Computed values

compound & symmetry & system & theory & remark & formation energy [eV] \\
\hline
HfMgRh4Zn2 & #123 & neutral Rh_Mg, 32-atom supercell, elemental reference states & r²SCAN & - & 1.92 \\
Sr2CaPt8Pd & C2/m & neutral Sr interstitial, 36-atom cell, from the pure elements & r2SCAN+SOC & doubtful: it includes the strain energy of another functional's geometry & 1.68 \\